Compound, Symmetry, Theory, Density of states N(E) averaged over approximately EF ± 0.2 eV [states/eV per atom]
SiNb₃C₂N₂, "P6̄m2, #187", DFT-PBE, 0.336